Simulation summary

a Σ3 twist (110) grain boundary in Cu, second form, with its roomy atom taken out, in a 2-fold cell was studied in LDA (CP2K, on a learned potential's structure), where its specific resistance equals 0.1845 fΩ m².
a Σ3(112) GB in Mo with O segregated to the large-volume substitutional site in a 2-fold supercell was studied in r²SCAN (our DFT code, on a learned potential's structure, grain ang: 15, mesh ang: 48, relaxed ang: 10), where its ΔE$_{seg}$ per defect equals -0.145 eV.
Within HSE, the interfacial O hop in Si(001)/SiO$_2$ (model B, path Si²⁺-NH-Si⁴⁺, NH on the O site, across 22, θ(Si-O-Si) = 151°, strain ε = +1.5%) is found to have a form. energy w.r.t. the atom in c-Si of 2.37 eV and an activation barrier E$_a$ for the diffusion jump of 1.67 eV.
the insertion of GeH$_2$ into the H$_3$Si–SiH$_3$ bond was studied in HSE06 (Psi4), where its barrier to insertion equals 5.44 kJ mol⁻¹, its overall reaction energy equals -178.50 kJ mol⁻¹ and its singlet-triplet energy difference of the attacking reactant equals 104.18 kJ mol⁻¹.
the indium dopant replacing silicon at site 1 of atomic plane 4 (coordinated by 4 Si) at the interface between silicon and amorphous Co$_{0.50}$Si$_{0.50}$, sample 3 was studied in PET-MAD (a learned potential, unrelaxed), where its segregation energy E$_{seg}$ from the bulk equals 0.197 eV.
Within PET-MAD (a learned potential), the Cu Σ9(221) GB with interstitial O at site 3 is found to have a ΔE$_{seg}$ per defect of -0.841 eV and a grain boundary expansion of 0.436 Å.
O hopping along Si⁴⁺-CH2(for O)-Si⁴⁺ in amorphous SiO2 with an oxygen vacancy (across 40: Si-O-Si 150°) was studied in PET-MAD (a learned potential), where its hop reaction energy (E$_{FS}$ − E$_{IS}$) equals 0.110 eV and its activation barrier E$_a$ for the diffusion jump equals 1.08 eV.
the insertion of SiH$_2$ into the H$_3$Si–NH$_2$ bond was studied in CCSD(T) at the basis limit, where its prereactive complex binding energy equals 94.08 kJ mol⁻¹, its barrier to insertion equals -42.19 kJ mol⁻¹ and its overall reaction energy equals -217.10 kJ mol⁻¹.
the insertion of In(CH$_3$) into the ClH$_2$Si–SnH$_3$ bond was studied in CCSD(T) at the basis limit, where its barrier to insertion equals 69.35 kJ mol⁻¹, its overall reaction energy equals -65.89 kJ mol⁻¹ and its singlet-triplet energy difference of the attacking reactant equals 196.70 kJ mol⁻¹.
Within PET-MAD (a learned potential), oxygen adsorbed on Zr(0001) after dosing 100 L O$_2$ at 300 K is found to have an E$_{ads}$ of the last O atoms of -6.46 eV and a mean adsorption energy of oxygen of -6.82 eV.
In for Si in plane 1 (site 1, with 3 Ti and 3 Si as neighbours) at a contact of amorphous Ti0.50Si0.50 on Si, sample 11 was studied in HSE06 + SOC, where its segregation energy E$_{seg}$ from the bulk equals -1.65 eV and its electron SBH shift equals 0.0503 eV.
C moving by the Si⁰-Si³⁺-O route (entry no. 7, 2.42 Å Si-Si bond, 128° Si-O-Si bridge) in model G of the SiO$_2$-on-Si(110) interface with -4.0% applied strain was studied in PET-MAD (a learned potential), where its form. energy w.r.t. the atom in c-Si equals 0.624 eV and its hop reaction energy (E$_{FS}$ − E$_{IS}$) equals 3.26 eV.
Within PET-MAD (a learned potential), Cu jump (q = +1) via O–Si⁴⁺–O in a-SiO$_2$ (model B, site 55, θ(Si–O–Si) = 130°, 135°) is found to have a hop reaction energy (E$_{FS}$ − E$_{IS}$) of 0.621 eV and an activation barrier E$_a$ for the diffusion jump of 0.963 eV.
As migration along O-Hf-O (Hf substituting for Si⁴⁺) at the Si(111)/SiO$_2$ interface (model D, around site 24, Si-O-Si angles 145° and 134°) was studied in PET-MAD (a learned potential), where its form. energy w.r.t. the atom in c-Si equals 3.50 eV and its hop reaction energy (E$_{FS}$ − E$_{IS}$) equals -0.252 eV.
the Si(001)/SiO$_2$ interface (model A) with Si hopping via O-Si⁴⁺-O around site 23 (θ(Si-O-Si) = 148°, 139°) was studied in PET-MAD (a learned potential), where its form. energy w.r.t. the atom in c-Si equals 3.72 eV and its hop reaction energy (E$_{FS}$ − E$_{IS}$) equals 0.360 eV.
Within PET-MAD (a learned potential), the Ru (11$\bar{2}$3) GB with O_i (site 1) + S_Ru (loose site) is found to have a ΔE$_{seg}$ per defect of -1.80 eV, a γ$_{GB}$ of -0.463 J/m2 and a grain boundary expansion of 0.784 Å.
Within PET-MAD (a learned potential), the O–Si(IV)–O migration pathway of sulfur at the interface between Si(001) and SiO$_2$ for charge state +1 (structure A, around site 20, Si–O–Si bridges of 144° and 132°) is found to have a hop reaction energy (E$_{FS}$ − E$_{IS}$) of -0.818 eV and an activation barrier E$_a$ for the diffusion jump of 0.342 eV.
a Σ3(112) grain boundary in Co with its roomy atom taken out and its tight atom taken out, in a 2-fold cell was studied in PET-MAD (a learned potential), where its ΔE$_{seg}$ per defect equals -1.87 eV, its γ$_{GB}$ equals 1.03 J/m2 and its grain boundary expansion equals 0.0477 Å.
O/Pt(111) at -1.3% strain was studied in PET-MAD (a learned potential), where its oxygen adsorption energy (θ = 1/4 ML) equals -2.01 eV, its O adsorption energy (θ = 1/4 → 1/2 ML) equals -1.24 eV, its differential adsorption energy of oxygen on going from 1/2 to 1 monolayer equals 0.0209 eV and its wavenumber of the perpendicular mode of adsorbed O at 1/4 ML equals 466 cm-1.
Within r²SCAN (our DFT code, k points: 12), O adsorbed on monolayer Re on Ir/Pd(111) under -4.9% strain is found to have an oxygen adsorption energy (θ = 1/4 ML) of -3.29 eV, an O adsorption energy (θ = 1/4 → 1/2 ML) of -3.20 eV, a differential adsorption energy of oxygen on going from 1/2 to 1 monolayer of -2.93 eV and a wavenumber of the perpendicular mode of adsorbed O at 1/4 ML of 571 cm-1.
O$_2$ on Os_ML/Pd(111) (ε = -4%, θ$_O$ = 3/4 ML) was studied in PET-MAD (a learned potential), where its O$_2$ dissociation barrier equals 0.00 eV and its dissociative chemisorption energy ΔE$_{diss}$ of O$_2$ equals -4.81 eV.
Within kinetic Monte Carlo on r²SCAN (VASP), oxygen on V(110), after 300 L of O2 at 250 K is found to have a θ$_O$ of 0.99 ML.
Within BEEF-vdW (VASP), oxygen on a monolayer of V on V on Fe(110) at -0.8% strain is found to have an oxygen adsorption energy (θ = 1/4 ML) of -4.80 eV, an O adsorption energy (θ = 1/4 → 1/2 ML) of -3.78 eV and a differential adsorption energy of oxygen on going from 1/2 to 1 monolayer of -2.75 eV.
Within r²SCAN (VASP, relaxed), S for Si in plane 1 (site 1, with 4 Si as neighbours) at a contact of amorphous Ti0.33Si0.67 on Si, sample 3 is found to have a segregation energy E$_{seg}$ from the bulk of -1.06 eV, an electron SBH shift of -0.449 eV and a V$_{doped}$ − V$_{undoped}$ of 3.24 Å3.